Computed values

* cubic CrCs3F6 [Fm-3m]: r2SCAN+rVV10 energy of formation -3.17 eV/atom
* monoclinic Zn2Hg2S3Se [Cm]: HSE06 hybrid DFT energy of formation -0.58 eV/atom
* monoclinic Sc3BiYLaO9 [Cm]: DFT-LDA (remark: doubtful: it includes the strain energy of another functional's geometry) energy of formation -3.31 eV/atom
* tetragonal AlAgZr [I4mm]: HSE06 hybrid DFT (remark: doubtful: it includes the strain energy of another functional's geometry) energy of formation -0.29 eV/atom
* CsHg2TlTe3Se [P1]: PET-MAD-S 1.6+D3(BJ) (machine-learned potential) energy of formation -0.46 eV/atom
* triclinic Ca5Ge3O11 [P-1]: DFT (PBEsol) energy of formation -2.57 eV/atom
* tetragonal WRb2ClBr5 [I4mm]: mBEEF energy of formation -1.25 eV/atom
* tetragonal GaNbHf2 [P4/mmm]: HSE06 hybrid DFT (remark: doubtful: it includes the strain energy of another functional's geometry) energy of formation -0.25 eV/atom
* monoclinic Sn4NiIr7 [C2/m]: DFT-LDA (remark: doubtful: it includes the strain energy of another functional's geometry) energy of formation 0.05 eV/atom
* hexagonal SmCsS2 [P6_3/mmc]: r2SCAN meta-GGA energy of formation -1.98 eV/atom
* Rb2VCl3F [Immm]: AM05 (remark: not the ground state; doubtful: it includes the strain energy of another functional's geometry) energy of formation -1.96 eV/atom
* rhombohedral Rh4TiMg3 [R-3m]: PET-MAD-S 1.6 (machine-learned potential) energy of formation -0.71 eV/atom
* tetragonal Co2Fe3 [P4/mmm]: HSE06 hybrid DFT (remark: doubtful: it includes the strain energy of another functional's geometry) energy of formation -0.32 eV/atom
* tetragonal Rh2LaB2N [I4/mmm]: r2SCAN+rVV10 energy of formation -1.08 eV/atom
* tetragonal Zn2Pt2Ba [I4/mmm]: BEEF-vdW (remark: doubtful: it includes the strain energy of another functional's geometry) energy of formation -0.65 eV/atom
* Sr2IrGe [Amm2]: MACE-MPA-0 (machine-learned potential) energy of formation -0.46 eV/atom
* IrCo [R-3m]: r2SCAN meta-GGA energy of formation 0.07 eV/atom
* orthorhombic WV15 [Cmmm]: PET-MAD-S 1.6 (machine-learned potential) energy of formation -0.01 eV/atom
* orthorhombic Cu2Mg5Ca [Immm]: r2SCAN meta-GGA energy of formation -0.05 eV/atom
* cubic In2AuPd [Fm-3m]: WC (remark: doubtful: it includes the strain energy of another functional's geometry) energy of formation -0.30 eV/atom
* monoclinic Cu2Au8Mn [C2/m]: HSE06 hybrid DFT (remark: doubtful: it includes the strain energy of another functional's geometry) energy of formation -0.12 eV/atom
* triclinic Hg4Au3AgSe2S2 [P1]: SOGGA (remark: doubtful: it includes the strain energy of another functional's geometry) energy of formation -0.04 eV/atom
* ZrNiGe [Pnma]: HSE06 hybrid DFT (remark: doubtful: it includes the strain energy of another functional's geometry) energy of formation -0.88 eV/atom
* RuIr4 [I4/m]: MACE-MPA-0 (machine-learned potential) energy of formation -0.02 eV/atom